Si(100)-(2×1), with one F on each dimer atom, one impact of a neutral 50 eV Ar atom, incident at 55° from the normal, on a line that passes 1.84 Å from F 1.5 Å above the top and 1.23 Å from F 1.5 Å above the top, slab at 0 K, at the moment of the greatest force on the projectile by HSE06 on r2SCAN geometries (remark: not checked against measurements; one trajectory, not a mean) -> potential energy V (zero for the slab at rest with the projectile far away) 12.27 eV